Calculated properties

| crystal | space group | case | method | remark | result |
|---|---|---|---|---|---|
| In2 S3 | Cm, monoclinic | - | HSE06 | - | calculated single-layer band gap 2.26 eV |
| O15 Pb5 Ti1 Zr4 | Cm, monoclinic | oxygen vacancy (VO), 4b site (0.16, 0.24, 0.12), under growth conditions most favorable to the defect | r²SCAN with HSE06 band edges | further charges may be stable | defect formation energy at mid-gap 0.87 eV |
| (110) B1 La2 Rh6 surface | Fm-3m, cubic | terminated by 4 Rh, with La2Rh2B beneath | r²SCAN | - | E_vac − E_F 4.08 eV |
| ZrSiO4 | I41/amd | O vacancy | HSE06 | shallow levels aren't counted | highest stable q 2 e; minimum stable charge -2 e |
| anorpiment (As2S3) | - | substitutional tin on the arsenic site (SnAs), Wyckoff position 2i (0.06, 0.14, 0.33) | DD-RSH-CAM | - | transition level ε(+/0) measured from the VBM 0.44 eV; donor ionization energy (+/0) 2.60 eV; acceptor ionization energy (0/−) 1.12 eV; transition level ε(0/−) measured down from the CBM 1.92 eV |
| Ge7Si25 | P1 | (010) surface, ending in Ge2Si6 over GeSi7 and, on the other side, ending in Ge2Si6 over Ge2Si6 and GeSi7 | r²SCAN | - | surface energy γ̄ (mean of top and bottom surfaces) 1.54 J m⁻²; mean tensile surface stress averaged over in-plane directions 0.2 N/m |
| (103) Cl2 Cu3 O4 Sr2 surface | I4/mmm, tetragonal | terminated by half a plane of Cu, with O2Cl beneath, from the bulk band edges | r²SCAN | - | ionization potential 4.26 eV |
| Sc8C2N3 | C2/m | (001) surface, ending in N over 3 Sc | r²SCAN | - | E_vac − E_F 4.28 eV |